Computed values

1. MoSi2 (I4/mmm), Ni migration by the interstitial mechanism: PBEsol on r2SCAN geometries (remark: not checked against measurements; may not be converged with the cell's size) formation energy of the highest transition state for Ni migration, referenced to bulk Ni 5.26 eV
2. Zr (P63/mmc), Cu migration by the interstitial mechanism: PBEsol on r2SCAN geometries (remark: not checked against measurements; a lower path may be missing) formation energy of the highest transition state for Cu migration, referenced to bulk Cu 1.75 eV
3. tetragonal WSi2 (I4/mmm, No. 139), Au_i diffusion: r²SCAN (remark: not checked against measurements; may not be converged with the cell's size) formation energy of the highest transition state for Au migration, referenced to bulk Au 8.12 eV
4. ZrB2 (P6/mmm), Cu migration by the interstitial mechanism: RPBE on r2SCAN geometries (remark: not checked against measurements; may not be converged with the cell's size) formation energy of the highest transition state for Cu migration, referenced to bulk Cu 9.08 eV
5. hexagonal Hf (P63/mmc, No. 194), Ru_i diffusion: r²SCAN (remark: not checked against measurements; a lower path may be missing) formation energy of the highest transition state for Ru migration, referenced to bulk Ru 1.74 eV
6. tetragonal Ti2N (P42/mnm, No. 136), Li_i diffusion: PBEsol on r2SCAN geometries (remark: not checked against measurements) formation energy of the highest transition state for Li migration, referenced to bulk Li 3.48 eV
7. TiB2 (P6/mmm), Al migration by the interstitial mechanism: RPBE on r2SCAN geometries (remark: not checked against measurements; may not be converged with the cell's size) formation energy of the highest transition state for Al migration, referenced to bulk Al 11.52 eV
8. hexagonal Ti (P63/mmc, No. 194), Ag_i diffusion: r²SCAN (remark: not checked against measurements) formation energy of the highest transition state for Ag migration, referenced to bulk Ag 3.40 eV, E_int − E_min, with E_int for the true interstitial and E_min for the lowest-energy form, on a host site 0.43 eV